Computed values

OH-terminated amorphous SiO$_2$ (4.1 OH nm⁻²), reaction [C2H3O2]* + CoCp(CO)2 → [C2H3O2]Co(C5H5)(CO)* + CO (CoCp(CO)2 = dicarbonyl(cyclopentadienyl)cobalt) at a full inhibitor layer of acetic acid (bound by AcOH + OH* → C2H3O2* + H2O; 3.4 per nm²), lateral cell area: 1.45 nm²
functional: r²SCAN+rVV10
remark: not checked against measurements; one patch of a glass that a learned potential made; the slab has a lower form
final-state energy with products adsorbed, relative to reactants at infinite separation: 1.22 eV
overall reaction energy, separated reactants to separated products: 1.58 eV

clean (100) surface of TiN, reaction C5H9O2* + H2 → tBuCOOH + H* at a full inhibitor layer of pivalic acid (bound by tBuCOOH → C5H9O2* + ½ H2; 3.9 per nm²), lateral cell area: 1.78 nm²
functional: rev-vdW-DF2//r²SCAN+rVV10
remark: r2SCAN+rVV10 missed its lab check on layers' densities and losses; the reference surface relaxed to a lower form
final-state energy with products adsorbed, relative to reactants at infinite separation: 1.66 eV
overall reaction energy, separated reactants to separated products: 1.97 eV
byproduct desorption energy, E$_{des}$: 0.31 eV

amorphous HfO$_2$ with a surface F density of 6.7 nm⁻², reaction MoCl5 → MoCl4* + Cl*, lateral cell area: 1.19 nm²
functional: optB88-vdW//r²SCAN+rVV10
remark: not checked against measurements; one patch of a glass that a learned potential made; the slab has a lower form
reaction energy with the products still adsorbed and the surface annealed, referenced to the separated reactants: -2.02 eV

bare W(110), reaction MoOF4 → MoF4* + O* at a full inhibitor layer of butanethiol (bound by BuSH → C4H9S* + ½ H2; 6.1 per nm²), 1.48 nm² cell
functional: rev-vdW-DF2//r²SCAN+rVV10
remark: not checked against measurements; the inhibitors move aside, over an unknown barrier
final-state energy with products adsorbed, relative to reactants at infinite separation: -1.53 eV

clean (110) surface of NiAl, reaction [C4H9S]* + Hf(NMe2)4 → NMe2* + [C4H9S]Hf(NMe2)3 (Hf(NMe2)4 = tetrakis(dimethylamido)hafnium) at a full inhibitor layer of butanethiol (bound by BuSH → C4H9S* + ½ H2; 6.5 per nm²), lateral cell area: 0.92 nm²
functional: r²SCAN+rVV10
remark: not checked against measurements; a surface atom is drawn up, over an unknown barrier
final-state energy with products adsorbed, relative to reactants at infinite separation: 1.98 eV

bare copper(111), reaction [C6H5O]* + HfCl4 → Cl* + [C6H5O]HfCl3 at a full inhibitor layer of phenol (bound by phenol → C6H5O* + ½ H2; 4.7 per nm²), lateral cell area: 1.48 nm²
functional: optB88-vdW//r²SCAN+rVV10
remark: not checked against measurements
final-state energy with products adsorbed, relative to reactants at infinite separation: -1.15 eV
overall reaction energy, separated reactants to separated products: -0.23 eV

bare Ru(0001), reaction Ru(tmm)(CO)3 → Ru(tmm)(CO)2* + CO* (Ru(tmm)(CO)3 = tricarbonyl(trimethylenemethane)ruthenium) at a full inhibitor layer of benzenethiol (bound by PhSH → C6H5S* + ½ H2; 1.9 per nm²), 1.57 nm² cell
functional: rev-vdW-DF2//r²SCAN+rVV10
remark: not checked against measurements; the inhibitors move aside, over an unknown barrier
final-state energy with products adsorbed, relative to reactants at infinite separation: -0.47 eV

OH-terminated amorphous Al$_2$O$_3$ (7.2 OH nm⁻²), reaction O-[C6H12BO2]* + MoCl5 → O-MoCl4* + [C6H12BO2]Cl at a full inhibitor layer of pinacolborane (bound by HBpin + H* → BC6H12O2* + H2; 2.7 per nm²), less one molecule per cell,, lateral cell area: 1.11 nm²
functional: HSE06-D3(BJ)//r²SCAN+rVV10
remark: not checked against measurements; one patch of a glass that a learned potential made; the slab has a lower form
final-state energy with products adsorbed, relative to reactants at infinite separation: -0.84 eV
overall reaction energy, separated reactants to separated products: -0.37 eV